According to r2SCAN+rVV10, cubic AgLi2Si in No. 216 has a heat of formation of -0.24 eV/atom.
At the r2SCAN meta-GGA level, Ti3BC2 in R-3m shows a heat of formation of -0.95 eV/atom.
At the r2SCAN meta-GGA level, Ca3Au in Pnma shows a heat of formation of -0.50 eV/atom.
At the r2SCAN meta-GGA level, tetragonal F8HfZr in No. 81 shows a heat of formation of -4.00 eV/atom.
At the DFT (PBEsol) level, ZrTa in P4/nmm shows a heat of formation of 0.07 eV/atom.
At the r2SCAN+rVV10 level, tetragonal InRbTe2 in No. 140 shows a heat of formation of -0.89 eV/atom.
At the r2SCAN meta-GGA level, hexagonal Au2Nb in No. 191 shows a heat of formation of -0.16 eV/atom.
Experiment gives Cu2In (η, P63/mmc) a formation enthalpy of -24 kJ/mol. At the r2SCAN meta-GGA level, cubic Cu2In in No. 227 shows a heat of formation of -0.04 eV/atom.